Computed values

| crystal | case | method | remark | result |
|---|---|---|---|---|
| Si(001)-(2×1):H at an in-plane strain of +3.0% | neutral Sb atom on Si's site, surface cell area 2.51 nm² | RPBE//r²SCAN+rVV10 | r2SCAN+rVV10 missed its lab check | segregation energy to the first (top) atomic layer from the 9th (negative = energetically favored) 0.25 eV; ΔE(9→2), negative when favorable -0.11 eV; segregation energy from layer 9 to layer 3 (between dimer rows), negative if favorable -0.15 eV; E(layer 3, under a dimer row) − E(layer 9) 0.06 eV; energy of the atom in the fourth layer between the dimer rows relative to the ninth layer -0.12 eV; segregation energy to the 4th atomic layer from the 9th, under a dimer row (negative = energetically favored) 0.08 eV |
| gas-phase dissociative electron attachment e⁻ + ZrCl3(OMe) → ZrCl2(OMe) + Cl⁻ | - | ωB97M-V//ωB97X-D3(BJ) | not checked against measurements | thermochemical onset at 0 K 1.39 eV |
| interstitial O in amorphous Ga-Zn oxide (Ga:Zn = 5:1) | at a site where it rests at charge 0 as a peroxide ion, with O bonded to Ga at 1.89 Å, and O bonded to Ga at 1.93 Å, Ga at 1.96 Å | DFT-HSE06 | a learned potential made the glass; not checked against measurements, and a related check on crystals missed; a single hole may be bound too weakly; one site in one model | trap depth Ec − Et (0/−) 0.73 eV; trap depth Ec − Et (−/2−) 1.89 eV; trap level Et − Ev (0/−) 2.60 eV; trap level Et − Ev (−/2−) 1.43 eV |
| amorphous In-Ga-Zn oxide (In:Ga:Zn = 1:1:2) | O atom (bonded to 4 Zn; 2.70 Å from the defect) at interstitial H (charge -1; as H on metal; nearest metals Zn at 1.7 Å, In at 2.1 Å, Zn at 2.3 Å, Ga at 2.6 Å and In at 3.2 Å) | DFT-r2SCAN | not checked against measurements; a learned potential made the glass; usually not the lowest form at this charge; without the cell's charged background, about 0.2 eV higher per unit of positive charge; with the core hole its sign may differ | initial-state oxygen 1s core-electron binding energy minus its mean value in the film without defects -0.17 eV; initial-state O 1s core-level shift (CLS) from the same atom's binding energy in the pristine structure -0.17 eV |
| gas-phase electron-impact dissociative ionization e + IrH(PF₃)₃ → Ir(PF₃)₃⁺ + H + 2e | - | r²SCAN-D4//ωB97X-D3(BJ) | not checked against measurements | thermochemical onset at 0 K 10.91 eV |
| fourth intermediate in the aqueous cleavage of the Si-N bond of Si(NH2)F2-N(SiH3)2 (a cluster model of silicon nitride) by water (helped by H3PO4) | 3 further explicit waters, etchant at 1 mol/L, associative path; at this point: adduct | ωB97M-V/SMD//B3LYP-D4 | - | WBI(Si–N_leaving) 0.78; central Si atomic charge (IAO) 1.90 e; net atomic charge of the leaving N from IAO population analysis -1.32 e; WBI(Si–O, new bond) 0.69 |
| sinoite (Si₂ON₂) | interstitial molybdenum atom | G0W0@r²SCAN + r²SCAN relaxation energies | a lower state may be missing; less sure for a partly filled d or f shell; a charge may not be stable; the host's gap may be too narrow; not converged with the cell's size; not checked against measurements | trap level Et − Ev (−/2−) 6.17 eV |
| substitutional rhenium on the zirconium sublattice of an unsupported β-ZrNCl monolayer | - | DFT-HSE06 | the spin is unsure; such sites, shapes and spins missed their lab check | spin magnetic moment per supercell, charge state -1 0.0 Bohr magnetons |